Compound	Symmetry	System	Theory	Remark	Result
Bi10 O24 Se3	C2, No. 5	substitutional zirconium on the bismuth site (ZrBi), 4c site (0.08, 0.5, 0.59)	r2SCAN with HSE06 band edges	-	(+/-) thermodynamic transition level above the valence band edge 2.03 eV; (+/-) thermodynamic transition level below the conduction band edge 1.88 eV
Mg3Nb2O8	Cmce	N on O's site, site 8f at 0 0.0 0.24	r2SCAN with HSE06 band edges	-	ZPL energy for electron capture by the 0 charge state 3.80 eV; reorganisation energy λ for electron capture by a centre of charge 0 1.11 eV; average phonon energy for electron capture in charge state 0 68 meV; lower-bound Huang-Rhys factor for capture of an electron by the defect with charge 0 16.2; classical ΔEb for nonradiative electron capture at charge 0 1.64 eV; peak emission energy Eem for electron capture at charge 0 (if radiative) 2.69 eV
Ge	Fd-3m	Co migration by the interstitial mechanism, diamond-cubic, charge +1, unpaired electrons: 2	HSE06 hybrid DFT	The search reached its limit of time before it had tried every likely hop, so a lower path is likelier than usual	E_mig for 3D diffusion 0.45 eV
Co1 Er1 Si2	Cmcm, No. 63	neutral vacancy on the erbium sublattice (VEr), under erbium-rich conditions	r2SCAN meta-GGA	-	E_f (unrelaxed) 4.81 eV; change in net magnetisation with 4f moments omitted 0.0 Bohr magnetons